With PET-OMat-S (machine-learned potential), we obtain for GaAl2N2Sb [I-4m2] a softest optical mode frequency at q = 0 (negative if unstable) of 20.43 cm^-1.
Calculations on Sc2InYN4 [P4mm] with PBEsol (remark: doubtful: two programs disagree under PBEsol) yield a softest optical mode frequency at q = 0 (negative if unstable) of 107.9 cm^-1.
With PBEsol, we obtain for Ca2AgIn [P4/mmm] a softest optical mode frequency at q = 0 (negative if unstable) of 68.13 cm^-1.
With HSE06, we obtain for Cr2Mn3Al [P4/mmm] (biaxially strained by +3% in the (001) plane) a softest optical mode frequency at q = 0 (negative if unstable) of 112.5 cm^-1.
Calculations on SrAu2AlSn [Imm2] with HSE06 yield a softest optical mode frequency at q = 0 (negative if unstable) of 43.88 cm^-1.
Calculations on ordered In0.5Al0.5Sb0.25As0.75 [P-4m2] with PET-OMat-S (machine-learned potential) yield a softest optical mode frequency at q = 0 (negative if unstable) of 37.82 cm^-1.
Calculations on NiWO4 [P-1] with PBEsol (remark: not the ground state; doubtful: it relaxed to a cell whose proportions differ from the given one's by over 8%) yield a softest optical mode frequency at q = 0 (negative if unstable) of 97.51 cm^-1.
Calculations on ordered GaSe0.5S0.5 [P3m1] with MACE-MPA-0+D3(BJ) (machine-learned potential) yield a softest optical mode frequency at q = 0 (negative if unstable) of 22.98 cm^-1.